Formula & Case & Functional & Remark & Result \\
\hline
Cu(111) (clean surface) & reaction [C2H3O2]* + CoCp(CO)2 → [C2H3O2]Co(C5H5)(CO)* + CO (CoCp(CO)2 = dicarbonyl(cyclopentadienyl)cobalt) at a full inhibitor layer of acetic acid (bound by AcOH → C2H3O2* + ½ H2; 6.7 per nm²), 1.48 nm² cell, gas at 10 Pa & transition-state theory on optB88-vdW//r2SCAN+rVV10 & not checked against measurements; its electronic state is in doubt; with estimated vibrations & log₁₀ of the net reaction rate per surface site (s⁻¹) at 150 °C, side reactions ignored -14.6; log₁₀ of the net reaction rate per surface site (s⁻¹) at 250 °C, side reactions ignored -12.0; log₁₀ of the net reaction rate per surface site (s⁻¹) at 350 °C, side reactions ignored -10.1 \\
non-crystalline HfO$_2$ with 6.7 surface OH groups per square nanometer & reaction O-H* + Si2H6 → O-SiH3* + SiH4, 1.19 nm² cell, gas at 10 Pa & transition-state theory on optB88-vdW//r2SCAN+rVV10 & r2SCAN+rVV10 missed its lab check on sticking probabilities; one patch of a glass that a learned potential made; with estimated vibrations & log₁₀ of the net reaction rate per surface site (s⁻¹) at 150 °C, side reactions ignored -5.2; log₁₀ of the net reaction rate per surface site (s⁻¹) at 250 °C, side reactions ignored -4.3; log₁₀ of the net reaction rate per surface site (s⁻¹) at 350 °C, side reactions ignored -3.6; log₁₀ of the net reaction rate per surface site (s⁻¹) at 450 °C, side reactions ignored -3.2 \\
methylated amorphous SiO2 (a model of SiOCH), with 2.8 Si-CH3 and 1.4 OH per nm², carrying the product of O-H* + Ru(dmpd)2 → O-Ru(dmpd)* + Hdmpd & reaction Ru(dmpd)* + H2 → RuH(dmpd)* + H* (with that H on an atom that held the fragment), 1.45 nm² cell, gas at 10 Pa & transition-state theory on rev-vdW-DF2//r2SCAN+rVV10 & not checked against measurements; one patch of a glass that a learned potential made; the precursor's own reaction is doubtful; the product can fall back, so it assumes a further step that takes 1 s; the slab may have a lower form & log₁₀ of the net reaction rate per surface site (s⁻¹) at 150 °C, side reactions ignored -18.0; log₁₀ of the net reaction rate per surface site (s⁻¹) at 250 °C, side reactions ignored -16.5; log₁₀ of the net reaction rate per surface site (s⁻¹) at 350 °C, side reactions ignored -15.6; log₁₀ of the net reaction rate per surface site (s⁻¹) at 450 °C, side reactions ignored -14.8 \\
bare TiN(100) & reaction [C7H8N]* + Ru(EtCp)2 → EtCp* + [C7H8N]Ru(EtCp) (Ru(EtCp)2 = bis(ethylcyclopentadienyl)ruthenium) at a full inhibitor layer of p-toluidine (bound by toluidine → C7H8N* + ½ H2; 5.6 per nm²), less one molecule per cell,, 1.78 nm² cell, gas at 10 Pa & transition-state theory on optB88-vdW//r2SCAN+rVV10 & not checked against measurements; a surface atom is drawn up, over an unknown barrier; an inhibitor lifts off the surface, over an unknown barrier; from a constrained structure, not a true saddle; its electronic state is in doubt; the final products' energy is unknown; with estimated vibrations & log₁₀ of the net reaction rate per surface site (s⁻¹) at 150 °C, side reactions ignored -73.2; log₁₀ of the net reaction rate per surface site (s⁻¹) at 250 °C, side reactions ignored -59.4; log₁₀ of the net reaction rate per surface site (s⁻¹) at 350 °C, side reactions ignored -50.0 \\
Ru(0001), with a quarter layer of O in hcp hollows (2×2) & reaction Ru(tmm)(CO)3 → C7H5O3Ru* + H* (by C-H scission, on the surface's metal atoms; Ru(tmm)(CO)3 = tricarbonyl(trimethylenemethane)ruthenium) at a full inhibitor layer of (dimethylamino)trimethylsilane (bound by SiMe3(NMe2) → SiC3H9* + C2H6N*; 1.1 per nm²), 1.76 nm² cell, gas at 10 Pa & transition-state theory on optB88-vdW//r2SCAN+rVV10 & not checked against measurements; assumes that the H is carried off; no path to this product was searched; the inhibitors move aside, over an unknown barrier; with estimated vibrations & log₁₀ of the net reaction rate per surface site (s⁻¹) at 150 °C, side reactions ignored 4.2; log₁₀ of the net reaction rate per surface site (s⁻¹) at 250 °C, side reactions ignored 4.1; log₁₀ of the net reaction rate per surface site (s⁻¹) at 350 °C, side reactions ignored 3.6 \\
W(110) (clean surface) & reaction Mo(cht)(CO)3 → Mo(cht)(CO)2* + CO* (Mo(cht)(CO)3 = tricarbonyl(cycloheptatriene)molybdenum) at a full inhibitor layer of butanal (bound by butanal → C4H7O* + ½ H2; 4.0 per nm²), 1.48 nm² cell, gas at 10 Pa & transition-state theory on optB88-vdW//r2SCAN+rVV10 & not checked against measurements; from a constrained structure, not a true saddle; the inhibitors move aside, over an unknown barrier; the product can fall back, so it assumes a further step that takes 1 s; with estimated vibrations & log₁₀ of the net reaction rate per surface site (s⁻¹) at 150 °C, side reactions ignored -16.8; log₁₀ of the net reaction rate per surface site (s⁻¹) at 250 °C, side reactions ignored -14.4; log₁₀ of the net reaction rate per surface site (s⁻¹) at 350 °C, side reactions ignored -13.6 \\